Simulation summary

| formula | theory | D(E) averaged from about 0.4 eV below to about 0.4 eV above E_F [states/eV per atom] |
|---|---|---|
| rock-salt AlP | DFT (PBEsol) | 0.315 |